First-principles data

formula & symmetry & case & method & remark & result \\
\hline
reaction NH₃* → NH₂* + H* on Ru(0001) precovered with 1.3 COD per nm² & - & 1.59 nm² cell, cod: 1,5-cyclooctadiene & RPBE//rev-vdW-DF2 & not checked against measurements & ΔE of reaction with adsorbates at infinite separation -0.08 eV \\
monoclinic InGaZnO₄ & P2/m, No. 10 & Mg_Zn-Li_Zn pair, Ga and Zn ordered in rows, charge 0, spin 1/2, about C1 symmetry, nucleus: Mg with 5 O at 1.97 to 2.17 Å, part of the defect, 4.1 Å from the atom with the most spin & HSE06 & the isotropic part lacks core polarization & ²⁵Mg principal hyperfine coupling constant of smallest magnitude 0.01 MHz; intermediate-magnitude principal value of the ²⁵Mg hyperfine tensor 0.20 MHz; largest-magnitude ²⁵Mg A-tensor eigenvalue 0.23 MHz \\
gas-phase ligand exchange Ru(Me-amd)2(CO)2 + SiH(CH3)3 → RuH(Me-amd)(CO)2 + Si(CH3)3(N(C(CH3)(NCH3))(CH3)) & - & Me-amd: N,N'-dimethylacetamidinate & r2SCAN-D4//ωB97X-D3(BJ) (ωB97X-V for some structures) & not checked against measurements & ΔHr(T = 298 K) 15.5 kJ mol⁻¹ \\
OH- and NH-covered beta-phase Si₃N₄(0001) (6.0 and 6.0 per nm², respectively) & - & C atom (bonded to 2 H, C and Al; C-C 1.53 Å, C-Al 2.00 Å) of intact adsorbed AlEt3, surface coverage 0.67 nm⁻² & r2SCAN on r2SCAN+rVV10 geometries & the surface is metastable, as it has a lower form & ground-state partial charge on C from Bader analysis -0.52 e; QTAIM charge of C in the presence of the core hole, including the hole's charge -1.27 e; core-hole-induced increase in the adsorbate's Bader electron count (overestimates CT) 0.08 \\
OH/H-terminated Si₀.₅Ge₀.₅(100) (OH on Si and H on Ge of each dimer, alternating sides along the row) & - & surface Ge atom (bonded to H, Si and Ge, and to Mo of the adsorbate; 1.4 Å below the adsorbate-free surface's top heavy atom) beside reacted MoF6 (split into F5Mo (on Ge) and F (on Si)), surface coverage 0.82 nm⁻² & PBEsol ΔSCF on r2SCAN+rVV10 geometries & its lab check passed, but had no case like this; one random arrangement of the alloy; a 3p hole stands in for the 3d one; other products may be lower; less sure, as electrons probably drifted into a level that the hole pulls down & Ge 3d5/2 binding energy (referenced to the vacuum level of the adsorbate-free surface, calibrated to one measured line) 33.36 eV; ΔEB(Ge 3d5/2) relative to the substrate line -0.01 eV \\
hydroxyl-terminated α-Al₂O₃(0001) (15.3 μ-OH/nm²) & - & band of the antisymmetric deformation of CH3 bonded to C (mixed with the scissor of CH2 bonded to two C; 2 modes per cell) at the reacting site after the step O-H* + Si(nPr)Cl3 → O-Si(nPr)Cl2* + HCl, simulation cell of 1.4 nm² & PBEsol & such values missed their lab check in r2SCAN+rVV10; the product may have lower forms & intensity-weighted band center in the harmonic approximation 1422 cm-1 \\
the reaction Al(C2H5)F2* → AlF2* + C2H5* on Al-terminated D023-ZrAl3(110) & - & - & r2SCAN+rVV10//rev-vdW-DF2 & this method puts whole depositions too far uphill & ΔE of reaction with adsorbates at infinite separation 0.56 eV \\
amorphous gallium zinc oxide with an atomic Ga:Zn ratio of 2:1 & - & Ga atom (bonded to 4 O; 3.28 Å from the defect) at interstitial H (charge -1; as H on metal; nearest metals Ga at 1.6 Å, Ga at 3.3 Å, Ga at 3.4 Å, Ga at 3.5 Å and Ga at 3.5 Å) & LAK on r2SCAN geometries & such values missed their lab check; a learned potential made the glass; usually not the lowest form at this charge & ⁷¹Ga NMR quadrupolar coupling parameter C_Q 19.3 MHz \\
bimolecular gas-phase abstraction step Cl + SiH(CH₃)₃ → Si(CH₃)₃ + HCl & - & - & PBE0-D3(BJ)//ωB97X-D3(BJ) & - & ΔHr(T = 298 K) -48.0 kJ mol⁻¹ \\
As₂Se₃ (amorphous) & - & one H2O molecule, at the migration bottleneck of one glass model, centred 2.43 Å from the nearest atom before gas insertion, tightest contact 2.66 Å from guest H to host Se & transition-state theory on r2SCAN+rVV10 & not checked against measurements; a learned potential made the glass; may hold only below about 10^3 Pa; a lower path may be missing; uncertain by an order of magnitude or more; a real film may be far more permeable & decimal logarithm of the permeability P (mol m⁻¹ s⁻¹ Pa⁻¹) of that simulation cell in the dilute-gas limit at 25 °C -17.0 \\
a-Ga₂O₃ & - & O atom (bonded to 3 Ga; 3.92 Å from the defect) at an O vacancy holding one H (charge +1; as H on metal; the missing O was bonded to 3 Ga; nearest metals Ga at 1.8 Å, Ga at 2.2 Å, Ga at 2.3 Å, Ga at 3.1 Å and Ga at 3.6 Å) & r2SCAN & such values missed their lab check; a learned potential made the glass & ¹⁷O quadrupole coupling constant (C_Q) 5.49 MHz; quadrupole asymmetry parameter η 0.67 \\
wurtzite ZnO & P6₃mc, No. 186 & Hᵢ-N_O pair, μ_tot(q = +3) = 1 μB, μ_tot(q = +2) = 0 μB & DD-r2SCAN & one charge is never the lowest (negative U); the pair isn't bound at some charges & configuration coordinate displacement ΔQ for the +3/+2 transition 3.15 amu^½ Å; maximum displacement of any atom between the q = +3 and q = +2 geometries 0.20 angstrom \\